Compound	System	Functional	Remark	Core-level Cl 2p3/2 binding-energy shift (relative to Cl bonded to Si in gaseous Si2Cl6) [eV]
amorphous HfO2 with 6.7 F per nm²	Cl atom (bonded to 2 Hf of the surface) of reacted Si2Cl6 (split into Cl5FSi2 (with F from the slab, on Hf) and Cl (on Hf)), coverage 0.84 per nm²	HSE06 ΔSCF on r2SCAN+rVV10 geometries	not checked against measurements; one small patch, and a learned potential made the glass; the surface is metastable, as it has a lower form; other products may be lower	-1.86